VNb, film, in (010) orientation,, about 14 Å thick ({110} on the underlying cubic axes), with Ti for the outermost V by DFT (PBEsol) -> WF 4.65 eV
AlNbO4 (aluminum orthoniobate) (space group Pbcn), (010) facet, 16.9 Å film by DFT (PBEsol) -> VBM depth below vacuum 6.83 eV
Hg2Na, film, in (10-10) orientation,, about 14 Å thick by DFT (PBE) -> density of states N(E) averaged over approximately EF ± 0.2 eV 0.391 states/eV per atom
NiTi3Si4 (space group Pm) by DFT (PBEsol) -> unit-cell parameter a 4.939 Å, unit-cell edge length b 3.871 Å, cell length c 5.905 Å, conventional unit cell angle β 103.1 degrees
hexagonal lanthanum sesquioxide by r2SCAN meta-GGA -> formation enthalpy -3.69 eV atom⁻¹ [observed: formation enthalpy -1794 kJ/mol (A-type)]
ordered Mg0.5Zn0.5O (space group P4/mmm), (110) facet, 12.7 Å film by CHGNet 0.3.0 (machine-learned potential) -> surface energy 0.57 J/m2
Ru3Sb (space group Pm-3m), (111) facet, 6.8 Å film by DFT (PBEsol) -> density of states N(E) averaged over approximately EF ± 0.2 eV 1.587 states/eV per atom
Ga2SrH2 (space group P-3m1), strontium-site tantalum, 1 in 8 by rSCAN (remark: doubtful: it includes the strain energy of another functional's geometry) -> substitution energy 5.29 eV